Simulation summary

Q: What does r²SCAN+rVV10 give for a shorted capacitor of wurtzite Al0.67Sc0.33N (0001) between Pt(111) electrodes (8 cation planes thick, ordered alloy with zigzag chains of the rarer cation, fcc Pt strained to fit the film, abrupt single-domain model, at the interface that the polarization points away from) (remark: not checked against measurements)?
A: The N(film)–Pt(electrode) contacts per unit interface area is 10.9 per nm², the d_min(N_film–Pt_electrode) is 2.09 Å, the average N–Pt contact length (N in the film, Pt in the electrode) is 2.12 Å, the Sc(film)–Pt(electrode) contacts per unit interface area is 14.5 per nm², the d_min(Sc_film–Pt_electrode) is 2.67 Å and the average Sc–Pt contact length (Sc in the film, Pt in the electrode) is 3.32 Å.

Q: What does r²SCAN+rVV10 give for a shorted capacitor of wurtzite AlN (0001) between Pt(111) electrodes (16 cation planes thick, fcc Pt strained to fit the film, abrupt single-domain model, at the interface that the polarization points away from) (remark: not checked against measurements; an electrode reconstructed)?
A: The N(film)–Pt(electrode) contacts per unit interface area is 12.0 per nm², the d_min(N_film–Pt_electrode) is 2.16 Å, the average N–Pt contact length (N in the film, Pt in the electrode) is 2.16 Å, the Al(film)–Pt(electrode) contacts per unit interface area is 28.0 per nm², the d_min(Al_film–Pt_electrode) is 2.78 Å and the average Al–Pt contact length (Al in the film, Pt in the electrode) is 3.00 Å.